compound  symmetry  functional  remark  result
Ag3BrCl2  P-6m2  revPBE+D3(BJ)  -  E_form -0.43 eV atom⁻¹
LiSbO3  R-3  PBE  doubtful  hole effective mass mh* harmonically averaged over directions 3.804 m_0